{"compound": "CaMg2In2N4", "space_group": "#8", "method": "DFT (PBEsol)", "polycrystalline shear modulus in the Voigt-Reuss-Hill approximation [GPa]": 45.94, "polycrystalline Young's modulus (Hill) [GPa]": 120.1, "ν_H": 0.307, "polycrystalline longitudinal elastic wave velocity v_l [km s⁻¹]": 5.847, "transverse acoustic velocity v_T in polycrystalline form [km s⁻¹]": 3.085}
{"compound": "Th2As2Se", "space_group": "#164", "method": "r2SCAN meta-GGA", "polycrystalline shear modulus in the Voigt-Reuss-Hill approximation [GPa]": 19.43, "polycrystalline Young's modulus (Hill) [GPa]": 53.84, "C11 [GPa]": 109.5, "C12 [GPa]": 71.77, "C13 [GPa]": 72.19}
{"compound": "Sn2Si3C4Ge", "space_group": "#160", "method": "PET-OMAD-S (machine-learned potential)", "polycrystalline shear modulus in the Voigt-Reuss-Hill approximation [GPa]": 77.64, "polycrystalline Young's modulus (Hill) [GPa]": 195.6, "C11 [GPa]": 228.7, "C12 [GPa]": 86.19, "C13 [GPa]": 71.89, "C33 [GPa]": 308.9}
{"compound": "ZnPtH6", "space_group": "#148", "method": "DFT (PBEsol)", "polycrystalline shear modulus in the Voigt-Reuss-Hill approximation [GPa]": 21.78, "polycrystalline Young's modulus (Hill) [GPa]": 53.67, "C11 [GPa]": 62.43, "C12 [GPa]": 9.21, "C13 [GPa]": 16.63}
{"compound": "NaPt2Te3", "space_group": "#166", "method": "PET-OMAD-S+D3(BJ) (machine-learned potential)", "remark": "doubtful: it relaxed to a cell whose proportions differ from the given one's by over 8%", "polycrystalline shear modulus in the Voigt-Reuss-Hill approximation [GPa]": 9.90, "polycrystalline Young's modulus (Hill) [GPa]": 27.87, "C11 [GPa]": 79.65, "C12 [GPa]": 44.86, "C13 [GPa]": 39.90, "C33 [GPa]": 56.01}
{"compound": "In7NP6", "space_group": "#119", "method": "PET-OMAD-S (machine-learned potential)", "polycrystalline shear modulus in the Voigt-Reuss-Hill approximation [GPa]": 32.50, "polycrystalline Young's modulus (Hill) [GPa]": 84.70, "C11 [GPa]": 124.0, "C12 [GPa]": 35.63, "C13 [GPa]": 57.55, "C33 [GPa]": 95.71}
{"compound": "PtSn2S3Se3", "space_group": "P3m1", "method": "rVV10", "polycrystalline shear modulus in the Voigt-Reuss-Hill approximation [GPa]": 21.10, "polycrystalline Young's modulus (Hill) [GPa]": 54.13, "C11 [GPa]": 121.3, "C12 [GPa]": 39.84, "C13 [GPa]": 24.33, "C33 [GPa]": 34.02}
{"compound": "Al5N3O3", "space_group": "#25", "method": "DFT (PBEsol)", "polycrystalline shear modulus in the Voigt-Reuss-Hill approximation [GPa]": 61.93, "polycrystalline Young's modulus (Hill) [GPa]": 159.4, "ν_H": 0.287, "polycrystalline longitudinal elastic wave velocity v_l [km s⁻¹]": 8.323, "transverse acoustic velocity v_T in polycrystalline form [km s⁻¹]": 4.550}
{"compound": "Nb2W3Al", "space_group": "#166", "method": "PET-OMat-S (machine-learned potential)", "polycrystalline shear modulus in the Voigt-Reuss-Hill approximation [GPa]": 101.3, "polycrystalline Young's modulus (Hill) [GPa]": 262.1, "C11 [GPa]": 376.2, "C12 [GPa]": 166.5, "C13 [GPa]": 121.5, "C33 [GPa]": 341.3}
{"compound": "Ba2CN2BrCl", "space_group": "#8", "method": "HSE06 hybrid DFT", "polycrystalline shear modulus in the Voigt-Reuss-Hill approximation [GPa]": 11.77, "polycrystalline Young's modulus (Hill) [GPa]": 31.72, "highest phonon frequency at q = 0 for the cell used in the calculation [cm-1]": 2028, "enthalpy of mixing ΔH_mix from the C2/m end members Ba2CN2Br2 and Ba2CN2Cl2 [meV per atom]": 5.333, "ν_H": 0.347, "polycrystalline longitudinal elastic wave velocity v_l [km s⁻¹]": 3.585}
{"compound": "ordered Hf0.25Ti0.75S2", "space_group": "#166", "method": "PET-OMAD-S (machine-learned potential)", "polycrystalline shear modulus in the Voigt-Reuss-Hill approximation [GPa]": 29.76, "polycrystalline Young's modulus (Hill) [GPa]": 74.11, "highest phonon frequency at q = 0 for the cell used in the calculation [cm-1]": 363.1, "ν_H": 0.245, "polycrystalline longitudinal elastic wave velocity v_l [km s⁻¹]": 4.618, "transverse acoustic velocity v_T in polycrystalline form [km s⁻¹]": 2.683}
{"compound": "Ta2WTi2C5", "space_group": "#156", "method": "PET-OMat-S (machine-learned potential)", "remark": "doubtful: the cell is unstable against strain in DFT", "polycrystalline shear modulus in the Voigt-Reuss-Hill approximation [GPa]": 68.28, "polycrystalline Young's modulus (Hill) [GPa]": 188.5, "C11 [GPa]": 461.9, "C12 [GPa]": 143.3, "C13 [GPa]": 132.7, "C33 [GPa]": 650.6}